Formula & Symmetry & System & Functional & Remark & Result \\
\hline
Ru & P6$_3$/mmc, #194 & (10$\bar{1}$2) CTB & r2SCAN & not checked against measurements & fault energy per unit area 981 mJ/m² \\
BAs & F$\bar{4}$3m, #216 & anti-phase boundary on the (112) plane, average of two inequivalent boundaries & r2SCAN & not checked against measurements & fault energy per unit area 746 mJ/m² \\
Al & Fm$\bar{3}$m, #225 & (111) ISF, ε$_{xx}$ = ε$_{yy}$ = +2%, with x and y in the plane & LDA on r2SCAN geometries & not checked against measurements & fault energy per unit area 136 mJ/m² \\
(111) ISF in zb-Ga$_{0.833}$In$_{0.167}$As (random alloy) & - & no segregation & r2SCAN & this method missed its lab check & fault energy 46.0 mJ/m² \\
AlN & P6$_3$mc, #186 & intrinsic I$_1$ fault on the (0001) plane, p-type, carrier concentration 10×10²⁰ cm⁻³ & LDA on r2SCAN geometries & not checked against measurements & fault energy per unit area 101 mJ/m² \\
InP & F-43m & coherent twin boundary on (111), a rotation twin, with 10×10²⁰ free holes per cm³ & r2SCAN & not checked against measurements & fault energy per unit area 9.8 mJ/m² \\
AlP & F$\bar{4}$3m, #216 & embedded four-layer slab with hexagonal stacking on (111), for the two interfaces together & HSE06 on r2SCAN geometries & not checked against measurements & fault energy per unit area 40.8 mJ/m² \\
(111) ISF in zb-ZnSe$_{0.5}$S$_{0.5}$ (random alloy) & - & no segregation & r2SCAN & this method missed its lab check & fault energy 15.1 mJ/m² \\
ZnS & P63mc & prismatic stacking fault on (11-20), with a shift of 1/2[1-101] & HSE06 on r2SCAN geometries & not checked against measurements & fault energy per unit area 364 mJ/m² \\
Hf & P63/mmc & I1 stacking fault on (0001) & RPBE on r2SCAN geometries & not checked against measurements & fault energy per unit area 169 mJ/m² \\
W & Im$\bar{3}$m, #229 & (112) CTB, ε$_⊥$ = +3% (tension positive), energies as enthalpies at the resulting constant normal stress & r2SCAN & not checked against measurements & fault energy per unit area 681 mJ/m² \\
InAs & F$\bar{4}$3m, #216 & anti-phase boundary on the (110) plane, laterally shifted from the ideal geometry, under 2% biaxial tension in the fault plane & LDA on r2SCAN geometries & not checked against measurements & fault energy per unit area 343 mJ/m² \\
GaP & P6$_3$mc, #186 & intrinsic I$_1$ fault on the (0001) plane & PBEsol on r2SCAN geometries & not checked against measurements & fault energy per unit area -24.4 mJ/m² \\
GaAs & F-43m & coherent twin boundary on (111), a rotation twin, with 2×10²⁰ free electrons per cm³ & r2SCAN & not checked against measurements & fault energy per unit area 25.8 mJ/m² \\
Si & Fd$\bar{3}$m, #227 & (111) CTB, ε$_{xx}$ = ε$_{yy}$ = +2%, with x and y in the plane & LDA on r2SCAN geometries & not checked against measurements & fault energy per unit area 21.5 mJ/m² \\
SiC & F-43m & intrinsic stacking fault on (111), with 2×10²⁰ free holes per cm³ & PBEsol on r2SCAN geometries & not checked against measurements & fault energy per unit area -4.9 mJ/m² \\